{"compound": "amorphous InGaZnO_x (In/Ga/Zn molar ratio 1/1/2)", "system": "Zn atom (bonded to 4 O; 3.82 Å from the defect) at interstitial H (charge +1; as a hydroxyl; nearest metals Zn at 2.4 Å, Zn at 2.6 Å, Zn at 2.8 Å, Ga at 2.9 Å and In at 3.0 Å)", "method": "LAK on r²SCAN geometries", "remark": "such values missed their lab check; a learned potential made the glass; includes a lasting rearrangement of the glass", "quadrupole coupling C_Q of ⁶⁷Zn [MHz]": 20.7}
{"compound": "a-InGaZnO4 obtained at a quenching rate of 3 K ps⁻¹", "system": "Zn atom (bonded to 5 O; 2.44 Å from the defect) at interstitial H (charge -1; as a hydroxyl; nearest metals Ga at 2.4 Å, Zn at 2.4 Å, In at 2.5 Å, In at 2.8 Å and Ga at 3.3 Å)", "method": "DFT-r2SCAN", "remark": "such values missed their lab check; a learned potential made the glass; it may ionize in a larger cell; metals trap two of the electrons, and in HSE06 such forms are almost never as stable as charge +1; includes a lasting rearrangement of the glass", "quadrupole coupling C_Q of ⁶⁷Zn [MHz]": -18.9, "field-gradient asymmetry η": 0.78}
{"compound": "amorphous InGaZnO_x (In/Ga/Zn molar ratio 1/2/1)", "system": "Zn atom (bonded to 5 O; 2.47 Å from the defect) at interstitial H (charge -1; as a hydroxyl; nearest metals Ga at 2.2 Å, Zn at 2.4 Å, Zn at 2.5 Å, Ga at 2.5 Å and Zn at 2.6 Å)", "method": "HSE06 on r²SCAN geometries", "remark": "such values missed their lab check; a learned potential made the glass; metals trap two of the electrons, and in HSE06 such forms are almost never as stable as charge +1; includes a lasting rearrangement of the glass", "quadrupole coupling C_Q of ⁶⁷Zn [MHz]": 22.2}
{"compound": "amorphous InGaZnO_x (In/Ga/Zn molar ratio 5/1/3)", "system": "Zn atom (bonded to 5 O; to 4 O without the defect; 2.56 Å from the defect) at interstitial H (charge -1; as a hydroxyl; nearest metals Zn at 2.6 Å, Zn at 2.6 Å, In at 2.6 Å, In at 2.6 Å and Ga at 2.7 Å)", "method": "DFT-r2SCAN", "remark": "such values missed their lab check; a learned potential made the glass; metals trap two of the electrons, and in HSE06 such forms are almost never as stable as charge +1; includes a lasting rearrangement of the glass", "quadrupole coupling C_Q of ⁶⁷Zn [MHz]": 11.6, "field-gradient asymmetry η": 0.82}
{"compound": "amorphous In-Zn oxide (In:Zn = 5:1)", "system": "Zn atom (bonded to 4 O; 3.41 Å from the defect) at an O vacancy with one H 3.4 Å away (charge -1; as H on metal; the missing O was bonded to 3 In and 1 Zn; the metals nearest to the vacant site are In at 1.7 Å, In at 2.0 Å, In at 2.4 Å, In at 2.5 Å and Zn at 3.7 Å)", "method": "HSE06 on r²SCAN geometries", "remark": "such values missed their lab check; a learned potential made the glass; the structure isn't a minimum in HSE06; it may ionize in a larger cell; metals trap two of the electrons, and in HSE06 such forms are almost never as stable as charge +1", "quadrupole coupling C_Q of ⁶⁷Zn [MHz]": 23.1}
{"compound": "amorphous GaZnO_x (Ga/Zn = 2/1)", "system": "Zn atom (with a share of the trapped electrons; neighbours O at 1.98, 2.04 and 2.09 Å; nearest metal Ga at 2.35 Å; 1.25 Å from the defect) at an O vacancy with one H 4.1 Å away (charge -1; as H on metal; the missing O was bonded to 2 Ga and 1 Zn; the metals nearest to the vacant site are Zn at 1.3 Å, Ga at 1.4 Å, Ga at 2.5 Å, Ga at 3.3 Å and Ga at 3.7 Å)", "method": "HSE06 on r²SCAN geometries", "remark": "such values missed their lab check; a learned potential made the glass; metals trap two of the electrons; includes a lasting rearrangement of the glass", "quadrupole coupling C_Q of ⁶⁷Zn [MHz]": -27.5, "field-gradient asymmetry η": 0.33}
{"compound": "amorphous InGaZnO_x (In/Ga/Zn molar ratio 1/1/4)", "system": "Zn atom (bonded to 3 O; to 4 O without the defect; 1.58 Å from the defect) at an O vacancy (charge 0; the missing O was bonded to 1 In and 3 Zn; nearest metals Zn at 1.5 Å, Zn at 1.6 Å, Zn at 1.6 Å, In at 2.4 Å and Zn at 3.6 Å)", "method": "HSE06 on r²SCAN geometries", "remark": "such values missed their lab check; a learned potential made the glass", "quadrupole coupling C_Q of ⁶⁷Zn [MHz]": -17.5}
{"compound": "amorphous InZnO_x (In/Zn = 1/2)", "system": "Zn atom (bonded to 4 O at 1.93 to 2.00 Å), defect-free, melt-quenched sample 3", "method": "LAK on r²SCAN geometries", "remark": "such values missed their lab check; a learned potential made the glass", "quadrupole coupling C_Q of ⁶⁷Zn [MHz]": 17.7}
{"compound": "amorphous InZnO_x (In/Zn = 1/5)", "system": "Zn atom (bonded to 4 O at 1.94 to 2.15 Å), defect-free, melt-quenched sample 5", "method": "r²SCAN with semicore states", "remark": "such values missed their lab check; a learned potential made the glass", "quadrupole coupling C_Q of ⁶⁷Zn [MHz]": -27.1}
{"compound": "amorphous InGaZnO_x (In/Ga/Zn molar ratio 1/3/6)", "system": "Zn atom (bonded to 4 O; 3.08 Å from the defect) at interstitial H (charge -1; as H on metal; nearest metals Zn at 1.7 Å, Zn at 1.7 Å, Zn at 3.1 Å, Zn at 3.1 Å and Zn at 3.3 Å)", "method": "LAK on r²SCAN geometries", "remark": "such values missed their lab check; a learned potential made the glass; usually not the lowest form at this charge", "quadrupole coupling C_Q of ⁶⁷Zn [MHz]": -28.7}
{"compound": "amorphous GaZnO_x (Ga/Zn = 1/1)", "system": "Zn atom (bonded to 4 O; 2.44 Å from the defect) at an O vacancy (charge +2; the missing O was bonded to 1 Ga and 3 Zn; nearest metals Ga at 2.1 Å, Zn at 2.2 Å, Zn at 2.3 Å, Zn at 2.4 Å and Zn at 3.7 Å)", "method": "LAK on r²SCAN geometries", "remark": "such values missed their lab check; a learned potential made the glass", "quadrupole coupling C_Q of ⁶⁷Zn [MHz]": 44.9}
{"compound": "amorphous InGaZnO_x (In/Ga/Zn molar ratio 1/4/1)", "system": "Zn atom (bonded to 4 O at 1.88 to 1.97 Å), defect-free, melt-quenched sample 7", "method": "LAK on r²SCAN geometries", "remark": "such values missed their lab check; a learned potential made the glass", "quadrupole coupling C_Q of ⁶⁷Zn [MHz]": 15.1}
{"compound": "amorphous InGaZnO_x (In/Ga/Zn molar ratio 5/1/6)", "system": "Zn atom (with a share of the trapped electrons; neighbours O at 1.93, 2.08 and 2.13 Å; nearest metal Zn at 2.46 Å; 1.64 Å from the defect) at an O vacancy with one H 2.7 Å away (charge -1; as H on metal; the missing O was bonded to 1 In and 3 Zn; the metals nearest to the vacant site are Zn at 1.6 Å, Zn at 1.8 Å, In at 2.0 Å, Zn at 2.2 Å and Zn at 3.1 Å)", "method": "LAK on r²SCAN geometries", "remark": "such values missed their lab check; a learned potential made the glass; it may ionize in a larger cell; metals trap two of the electrons, and in HSE06 such forms are almost never as stable as charge +1", "quadrupole coupling C_Q of ⁶⁷Zn [MHz]": -17.7, "field-gradient asymmetry η": 0.83}
{"compound": "amorphous InGaZnO_x (In/Ga/Zn molar ratio 2/1/2)", "system": "Zn atom (bonded to 5 O at 1.97 to 2.23 Å), defect-free, melt-quenched sample 6", "method": "r²SCAN with semicore states", "remark": "such values missed their lab check; a learned potential made the glass", "quadrupole coupling C_Q of ⁶⁷Zn [MHz]": -20.0}
{"compound": "amorphous InGaZnO_x (In/Ga/Zn molar ratio 3/1/2)", "system": "Zn atom (bonded to 4 O; 2.72 Å from the defect) at an O vacancy (charge 0; the missing O was bonded to 2 In, 1 Ga and 1 Zn; nearest metals In at 1.7 Å, Ga at 1.8 Å, In at 2.7 Å, Zn at 2.7 Å and Ga at 3.6 Å)", "method": "HSE06 on r²SCAN geometries", "remark": "such values missed their lab check; a learned potential made the glass", "quadrupole coupling C_Q of ⁶⁷Zn [MHz]": -24.1}
{"compound": "amorphous GaZnO_x (Ga/Zn = 1/5)", "system": "Zn atom (bonded to 4 O; 3.32 Å from the defect) at interstitial H (charge -1; as H on metal; nearest metals Zn at 1.7 Å, Zn at 1.7 Å, Ga at 2.9 Å, Zn at 3.2 Å and Zn at 3.2 Å)", "method": "HSE06 on r²SCAN geometries", "remark": "such values missed their lab check; a learned potential made the glass; usually not the lowest form at this charge", "quadrupole coupling C_Q of ⁶⁷Zn [MHz]": 19.4}